Calculated properties

r²SCAN gives the (001) surface of ZrTiC [Imma] a surface energy σ of 1.94 J m⁻².
r²SCAN predicts that a (0 3 1)-oriented orthorhombic IrSc3 surface [Pnma] has a surface energy σ of 1.36 J m⁻².
r²SCAN gives the (102) surface of HfCuSiAs [P4/nmm] a surface energy σ of 1.36 J m⁻².
r²SCAN+rVV10 predicts that a (1 1 0)-oriented zinc-blende BiGa surface has a surface energy σ of 0.53 J m⁻².
r²SCAN+rVV10 gives a (0 1 0)-oriented orthorhombic Ag4Zn2Zr3 surface [Cccm] a surface energy σ of 1.95 J m⁻².
r²SCAN+rVV10 gives the (102) surface of SbAsS3 [Pnma] a surface energy σ of 0.26 J m⁻².
r²SCAN predicts that a (1 0 0)-oriented monoclinic Ag2O3Te surface [P21/c] has a surface energy σ of 0.27 J m⁻².
r²SCAN predicts that a (3 3 1)-oriented cubic PtY4Zn surface [F-43m] has a surface energy σ of 1.19 J m⁻².